RbTl2Sn2Cl7 (Imm2) was studied in r2SCAN+rVV10, where its hole mass (along a) equals 0.22 m_e and its hole mass (along c) equals 4.7 m_e.
AcReO4F2 (P1) was studied in DFT (r2SCAN), where its hole mass (at 8° from [1−10]) equals 3.5 m_e, its hole mass (at 10° from the normal to the ab plane) equals 10 m_e and its hole mass (at 5° from [110]) equals 25 m_e.
Within r2SCAN+rVV10, C12H11Cl2HgNO3 (P-1) is found to have a hole mass (at 9° from [10−1]) of 13 m_e, a hole mass (at 25° from a) of 14 m_e and a hole mass (at 10° from b) of 36 m_e.
Mg2FeV3O11 (P-1) was studied in r2SCAN+U, where its hole mass (at 17° from [1−10]) equals 9.1 m_e and its hole mass (at 11° from the normal to the ab plane) equals 22 m_e.
Within DFT (r2SCAN), Li3Sc3SiS8 (R-3m) is found to have a hole mass (in the ab plane) of 0.49 m_e and a hole mass (along c) of 5.6 m_e.
Within r2SCAN+rVV10, C14H20N2O (P-1) is found to have a hole mass (at 6° from c) of 5.8 m_e and a hole mass (at 2° from the normal to the bc plane) of 11 m_e.
K2Mg(H2P2O7)2·2H2O (P-1) was studied in DFT (r2SCAN), where its hole mass (at 5° from b) equals 20 m_e, its hole mass (at 12° from c) equals 27 m_e and its hole mass (at 5° from the normal to the bc plane) equals 39 m_e.
K3ThCl7 (Cm) was studied in r2SCAN+rVV10, where its hole mass (along a) equals 2.1 m_e, its hole mass (along b) equals 2.5 m_e and its hole mass (normal to the ab plane) equals 16 m_e.
cobalt ultraphosphate (CoP4O11) (P21/c) was studied in r2SCAN+U, where its hole mass (along a) equals 3.2 m_e.
Within DFT (r2SCAN), PtAuF6 (P-1) is found to have a hole mass (at 17° from [111]) of 6.8 m_e, a hole mass (at 26° from [01−1]) of 8.0 m_e and a hole mass (at 25° from the normal to the bc plane) of 12 m_e.
Within DFT (r2SCAN), ZnAl10O16 (R3m) is found to have a hole mass (in the ab plane) of 6.5 m_e and a hole mass (along c) of 10 m_e.
zirconium germanate (ZrGeO4) (I41/a) was studied in DFT (r2SCAN), where its hole mass (in the ab plane) equals 2.3 m_e and its hole mass (along c) equals 25 m_e.
RbLiHfSe3 (P21/m) was studied in r2SCAN+rVV10, where its hole mass (along b) equals 0.50 m_e, its hole mass (along [101]) equals 0.65 m_e and its hole mass (at 4° from [10−1]) equals 14 m_e.
C18H16BrFO2 (P1) was studied in r2SCAN+rVV10, where its hole mass (along b) equals 6.3 m_e.
Within r2SCAN+rVV10, Ba8RhP3Br4 (R-3m) is found to have a hole mass (in the ab plane) of 3.4 m_e and a hole mass (along c) of 5.1 m_e.
BaHf4N6 (Cmcm) was studied in DFT (r2SCAN), where its hole mass (along a) equals 0.65 m_e, its hole mass (along b) equals 2.5 m_e and its hole mass (along c) equals 6.9 m_e.
C12H19O4P (P21) was studied in r2SCAN+rVV10, where its hole mass (along b) equals 13 m_e.
Cd4BeTe5 (I-4) was studied in r2SCAN+rVV10, where its hole mass (in the ab plane) equals 0.59 m_e and its hole mass (along c) equals 0.62 m_e.
Within r2SCAN+rVV10, CaMgCl4 (P2/m) is found to have a hole mass (at 2° from the normal to the bc plane) of 0.71 m_e, a hole mass (at 2° from c) of 4.1 m_e and a hole mass (along b) of 4.8 m_e.
Zn2I3Br (Pmm2) was studied in r2SCAN+rVV10, where its hole mass (along a) equals 0.40 m_e, its hole mass (along b) equals 10 m_e and its hole mass (along c) equals 16 m_e.
ZnHPO4·H2O (P-1) was studied in r2SCAN+rVV10, where its hole mass (at 17° from a) equals 4.1 m_e and its hole mass (at 17° from [1−10]) equals 11 m_e.
Within DFT (r2SCAN), CsRb(O2)2 (C2/m) is found to have a hole mass (at 5° from [10−1]) of 3.0 m_e, a hole mass (along b) of 4.8 m_e and a hole mass (at 5° from [101]) of 10 m_e.
Na2AgPaBr8 (P2/m) was studied in r2SCAN+rVV10, where its hole mass (along [101]) equals 0.96 m_e and its hole mass (along b) equals 1.3 m_e.
BaAg2SnSe2S2 (C2) was studied in r2SCAN+rVV10, where its hole mass (along b) equals 0.33 m_e, its hole mass (along c) equals 0.37 m_e and its hole mass (normal to the bc plane) equals 0.76 m_e.
Within r2SCAN+rVV10, NaDyTe2 (R-3m) is found to have a hole mass (in the ab plane) of 0.37 m_e and a hole mass (along c) of 2.4 m_e.
Within r2SCAN+U, MnCrVO4 (Imma) is found to have a hole mass (along c) of 2.8 m_e, a hole mass (along a) of 8.8 m_e and a hole mass (along b) of 9.4 m_e.
Within r2SCAN+rVV10, C7H11NO5 (P-1) is found to have a hole mass (at 4° from [1−10]) of 3.3 m_e and a hole mass (at 3° from [110]) of 44 m_e.
Li2Al2Te3Se (C2) was studied in r2SCAN+rVV10, where its hole mass (at 17° from a) equals 0.35 m_e, its hole mass (along b) equals 1.7 m_e and its hole mass (at 17° from the normal to the ab plane) equals 5.3 m_e.
La7PdCl12 (P-1) was studied in r2SCAN+rVV10, where its hole mass (at 20° from [1−11]) equals 2.0 m_e, its hole mass (at 9° from [011]) equals 2.1 m_e and its hole mass (at 15° from [110]) equals 2.8 m_e.
Within r2SCAN+rVV10, K2GeAs2 (Ibam) is found to have a hole mass (along c) of 0.55 m_e, a hole mass (along b) of 2.2 m_e and a hole mass (along a) of 6.4 m_e.
LaAgOS (P4bm) was studied in DFT (r2SCAN), where its hole mass (in the ab plane) equals 0.74 m_e and its hole mass (along c) equals 1.5 m_e.
Within r2SCAN+rVV10, Tl2ThBr6 (P21/c) is found to have a hole mass (at 4° from the normal to the ab plane) of 1.1 m_e, a hole mass (at 4° from a) of 2.9 m_e and a hole mass (along b) of 3.0 m_e.